Simulation summary

[r2SCAN on HSE06 geometries] monoclinic hafnium oxide (P2₁/c, no. 14), Sc(Hf), charge 0, spin 1/2, about C1 symmetry, nucleus: O with 3 Hf at 2.04 to 2.19 Å, 2.7 Å from the atom with the most spin (remark: a lower, rearranged state exists; in a test radical the isotropic part was over 25% off the all-electron value): ¹⁷O isotropic hyperfine coupling constant = -13.7 MHz, uniaxial hyperfine constant b of the oxygen-17 nucleus (A∥ = a + 2b) = -12.1 MHz
[PBEsol on HSE06 geometries] α-quartz silica, Fᵢ-As(Si), charge +1, spin 1/2, about C1 symmetry, nucleus: O with 2 Si at 1.65 Å, 1.93 Å from the atom with the most spin: ¹⁷O isotropic hyperfine coupling constant = -87.4 MHz, uniaxial hyperfine constant b of the oxygen-17 nucleus (A∥ = a + 2b) = -65.0 MHz, ¹⁷O CQ = 7.02 MHz, spin-up minus spin-down electron count in the atom's Voronoi cell = 0.392 electrons
[r2SCAN on HSE06 geometries] corundum (alumina), As(Al), charge -3, spin 1/2, about C1 symmetry, nucleus: O with 4 Al at 1.83 to 2.00 Å, 2.89 Å from the atom with the most spin (remark: this charge is never the stable one; in a test radical the isotropic part was over 25% off the all-electron value): ¹⁷O isotropic hyperfine coupling constant = -69.9 MHz, uniaxial hyperfine constant b of the oxygen-17 nucleus (A∥ = a + 2b) = -6.49 MHz